Calculated properties

Tl₂PdNaF₆ [I4/mmm] | r2SCAN+SOC | N(E) within ~0.4 eV of E_F: 0.285 states/eV per atom
Zr₂Hf₃C₂N₃ [Cm], B_C center (next to 3 Hf and 3 Zr), 1 in 6 | HSE | N(E) within ~0.4 eV of E_F: 0.207 states/eV per atom
ScZrRuFe [F-43m], Hf substituting for Zr, 1 in 8 | SOGGA (remark: doubtful) | N(E) within ~0.4 eV of E_F: 0.985 states/eV per atom
CuBaO₂ [P4/mmm], V_Ba⁰ center, 32-atom cell | GGA-PBEsol | N(E) within ~0.4 eV of E_F: 0.665 states/eV per atom
Cu₂GeS₃ [Cm] | GGA-PBEsol | N(E) within ~0.4 eV of E_F: 0.137 states/eV per atom
Zn₂MoTi₂Zr [Cmmm] | GGA-PBEsol | N(E) within ~0.4 eV of E_F: 0.820 states/eV per atom | isotropic shear modulus μ (Hill approximation): 41.38 GPa | polycrystalline Young's modulus (Hill): 112.3 GPa | largest normal-mode wavenumber at the simulation cell's Brillouin-zone center: 253.9 cm⁻¹ | energy of mixing ΔE_mix (reference states: Ti₃MoZn₂ and Zr₃MoZn₂, both in space group Cmmm): 41.87 meV atom⁻¹ | Hill-averaged Poisson ratio: 0.357
Mg2VO4 [Fd-3m] | PBEsol+U | N(E) within ~0.4 eV of E_F: 0.341 states/eV per atom | near-E_F spin polarization: 100 % | largest single-site spin moment (m_max): 1.167 Bohr magnetons
FeMn₂Sr₃O₉ [P3m1] | HSE | N(E) within ~0.4 eV of E_F: 0.138 states/eV per atom | near-E_F spin polarization: 84.79 % | largest single-site spin moment (m_max): 3.580 Bohr magnetons
NbTa₄Hf₃C₈ [P2/m], V_C⁰ center (next to 3 Hf and 3 Ta), 32-atom cell | r2SCAN+SOC | N(E) within ~0.4 eV of E_F: 0.294 states/eV per atom
D022 Al₃Nb | vdW-DF3-opt1 | N(E) within ~0.4 eV of E_F: 0.175 states/eV per atom
hexagonal FeBaO₃, S_O center (site 2 of 2), 1 in 18 | GGA-PBEsol | N(E) within ~0.4 eV of E_F: 0.276 states/eV per atom | near-E_F spin polarization: -59.99 % | net spin magnetic moment per cell: 20 Bohr magnetons | largest single-site spin moment (m_max): 3.441 Bohr magnetons
Cu₆Ni₆AgCo₂ [Fmm2] | r²SCAN | N(E) within ~0.4 eV of E_F: 0.782 states/eV per atom | near-E_F spin polarization: -61.07 % | largest single-site spin moment (m_max): 2.006 Bohr magnetons | energy of mixing ΔE_mix (reference states: CoNi₂Cu₂ and AgNi₂Cu₂, both in space group I4mm): 26.46 meV atom⁻¹